{"formula": "AsTi2", "sg": "I4/mmm, #139", "xc": "r²SCAN", "ΔE_f [eV atom⁻¹]": -0.93}
{"formula": "CoGa5Gd", "sg": "P4/mmm, #123", "xc": "r²SCAN", "ΔE_f [eV atom⁻¹]": -0.44}
{"formula": "BaEr2CoO5", "sg": "Immm", "xc": "r2SCAN+U", "bulk elastic modulus [GPa]": 149}
{"formula": "AuS2Y", "sg": "R-3m, #166", "xc": "HSE", "calculated min. direct gap [eV]": 3.61, "calculated band gap with SOC [eV]": 2.70, "crystallographic density D_x [g/cm^3]": 5.40, "ΔE vs. competing phases [meV/atom]": 26}
{"formula": "AsCoNb", "sg": "Pnma, #62", "xc": "r²SCAN", "modulus of rigidity [GPa]": 97, "Young's modulus [GPa]": 253}
{"formula": "cubic SrF2", "sg": "Fm-3m", "xc": "AFQMC on cohesion (with the RPA's size correction)", "AFQMC cohesive energy [eV atom⁻¹]": 5.37, "relative correlation contribution to the cohesive energy [%]": 24, "lab value": "cohesive energy = 5.28 eV per atom (heats of formation)"}
{"formula": "magnesium fluorosilicate", "sg": "R-3, #148", "xc": "HSE", "calculated bandgap energy [eV]": 10.41}
{"formula": "K2Sn2S5", "sg": "C2/c", "xc": "r2SCAN+rVV10", "crystallographic density D_x [g/cm^3]": 3.36, "ΔE vs. competing phases [meV/atom]": -25, "cohesive energy per atom [eV atom⁻¹]": 3.62, "lab value": "density = 3.35 g/cm³ (monoclinic, calculated from the measured cell, X-ray)"}
{"formula": "O7SeTe2", "sg": "Pmn21, #31", "xc": "diffusion Monte Carlo on cohesion (with LDA's fixed nodes, against r2SCAN)", "DMC correction to E_coh [eV atom⁻¹]": -0.17}
{"formula": "As4Be2GeSn", "sg": "I-4, #82", "xc": "HSE", "atomic volume [Å³/atom]": 20.9}
{"formula": "OS2Sc2", "sg": "C2/m, #12", "xc": "r²SCAN", "crystallographic density D_x [g/cm^3]": 3.06, "ΔE vs. competing phases [meV/atom]": 50, "cohesive energy per atom [eV atom⁻¹]": 6.08}
{"formula": "europium(II) molybdate", "sg": "I41/a, #88", "xc": "r2SCAN+U+rVV10", "calculated bandgap energy [eV]": 0.00}